Rh(Mg) Σ11 (113)/[1-10] symmetric tilt grain boundary, fcc Rh host with Mg at the boundary, substitutional at the most compressed Rh site, one solute per 0.84 nm² by r2SCAN (remark: this method missed its lab check) => segregation energy from a substitutional site in bulk Rh (negative if bound) 0.00 eV
gallium mononitride (GaN), As substitutional on Ga (AsGa), charge 0, atom: N with 1 As at 1.93 Å and 3 Ga at 1.96 to 2.00 Å, 1.9 Å from the defect by r2SCAN => Bader charge of N (ground state) -1.53 e, change in the Bader charge of N (from the perfect crystal) 0.08 e